Within vdW-DF3-opt2, ZrGeTe4 in Cmc2_1 is found to have a ΔE_f of -0.52 eV per atom.
Bi2O2S in Pnnm was studied in r2SCAN+rVV10, where its r2SCAN-BTE κ_l ∥ a at room temperature equals 2.20 W/(m·K), its BTE-calculated b-direction phonon thermal conductivity κ_ph at room temperature in r2SCAN equals 1.20 W/(m·K), its c-axis lattice thermal conductivity at room temperature from the Boltzmann transport equation with r2SCAN equals 2.27 W/(m·K), its phonon mean free path at 50% cumulative lattice thermal conductivity at room temperature (BTE, r2SCAN) equals 2.2 nm, its average LTC at room temperature excluding isotope scattering, from r2SCAN Boltzmann transport calculations equals 1.89 W/(m·K) and its four-phonon contribution to the total scattering rate of heat-carrying phonons at room temperature (BTE, r2SCAN) equals 21.0 %.
In3Np in Pm-3m was studied in Meep, on r2SCAN, where its image contrast of the mask's dense lines equals 92.4 % and its mask ΔBF between two pitches equals 14.0 nm.
Zr4Pd2O in Fd-3m was studied in r2SCAN, from the optical spectrum, where its ω_p,intra equals 1.81 eV.
Within the Boltzmann equation for a metal (r2SCAN, scaled by Ziman's formula, with PBEsol's spin-orbit correction), Ti2AsTe2 in R-3m is found to have an electrical resistivity due to phonon scattering at 77 K in the Ziman approximation, using r2SCAN with any correction for spin-orbit interaction of 8.09 μΩ-cm.
Within r2SCANh, ZnSrB2O5 in C2 is found to have an optical dielectric constant of 2.79, a lowest zone-center optical phonon frequency of 107 cm⁻¹ and an ω_max(Γ) with LO–TO splitting of 1515 cm⁻¹.
Within DFT (r2SCAN), Hf3InN2 in P6_3/mmc is found to have a crystal density of 12.53 g/cm3, an energy above the lowest-energy combination of other phases of 27 meV atom⁻¹, an atomization energy per atom of 6.55 eV per atom and a D(E_F) of 0.39 per eV per atom.
Within isotropic Eliashberg theory in PBEsol, In2La6O in Fm-3m is found to have an isotropic Migdal–Eliashberg critical temperature of 6.0 K.
Within DFT (r2SCAN), defect chalcopyrite Al2CdSe4 is found to have a r2SCAN-BTE κ_l ∥ a at room temperature of 4.81 W/(m·K), a BTE-calculated b-direction phonon thermal conductivity κ_ph at room temperature in r2SCAN of 4.81 W/(m·K), a c-axis lattice thermal conductivity at room temperature from the Boltzmann transport equation with r2SCAN of 5.03 W/(m·K), a phonon mean free path at 50% cumulative lattice thermal conductivity at room temperature (BTE, r2SCAN) of 104.4 nm, an average LTC at room temperature excluding isotope scattering, from r2SCAN Boltzmann transport calculations of 4.98 W/(m·K) and a four-phonon contribution to the total scattering rate of heat-carrying phonons at room temperature (BTE, r2SCAN) of 9.0 %.
NbCoLaCaO6 in Pc was studied in DFT (r2SCAN), where its crystal density equals 5.75 g/cm3, its energy above the lowest-energy combination of other phases equals 12 meV atom⁻¹ and its atomization energy per atom equals 6.36 eV per atom.
gamma-Mg2GeO4 was studied in DFT (r2SCAN), where its theoretical E_g equals 4.04 eV. As measured, Mg2GeO4 (spinel, Fd-3m) has an optical gap of 5.1 eV (film, spectroscopic ellipsometry).
In2AgAsTe2 in I-4m2 was studied in DFT (r2SCAN), where its theoretical Kane energy E_P of the lowest direct interband transition equals 5.28 eV.